Computed values

According to PBE, Ga<sub>7</sub>P<sub>5</sub>As<sub>2</sub> in R3m, no. 160 (-1.5% biaxial strain in the (10-10) plane) has a lattice parameter c of 66.55 Å, a density ρ of 4.443 g/cm3, an average nearest-neighbor distance of 2.372 Å, a shortest P–X distance (X in the first shell) of 2.356 Å, a distance from phosphorus to the furthest atom in its first coordination sphere of 2.400 Å and a strain along the (10-10) plane normal of 0.840 %.

At the TPSS level, 2H-VSe2 in P63/mmc shows a magnetic moment of 0.29 μB per atom.